{"formula": "AlMe2(OiPr) adsorbed on Mo(110), with half a layer of O in threefold hollows (2×1)", "case": "molecular adsorbate, areal density 0.89 nm⁻²", "xc": "rev-vdW-DF2", "remark": "not checked against measurements; counts from the monomer, though the vapour can be largely dimers; at best metastable, as a reacted form is lower in r2SCAN+rVV10", "adsorption energy (negative if bound) [eV]": -2.15}